r2SCAN+rVV10 with HSE06 band edges predicts that a S-on-Cl substitution in Ca3AsCl3 (Pm-3m, no. 221) (remark: further charges may be stable) has a transition level above valence band (0/-1) of 0.40 eV and a transition level below conduction band (0/-1) of 2.33 eV.
r2SCAN gives interstitial Mg (Mg_i) diffusion in bixbyite scandium oxide (2+ charge state) (remark: 1 of the search's elastic bands or relaxations gave no result, which could hide a lower path) a migration barrier (in all three dimensions) of 1.61 eV.
r2SCAN predicts that the (112) surface of SrCu2Sb2 (P4/nmm) (ending in CuSb over Sr2Cu2Sb2) has a work function of 4.05 eV.
r2SCAN+rVV10 with HSE06 band edges predicts that a Sn-on-Sb substitution in BiSbTe3 (R3m, no. 160) has a transition level above valence band (0/-1) of 0.00 eV and a transition level below conduction band (0/-1) of 0.64 eV.